Computed values

With HSEsol, we obtain for a (001) film of AlTaO4 (aluminum tantalate) (about 10 Å thick) a theoretical bandgap of 4.48 eV.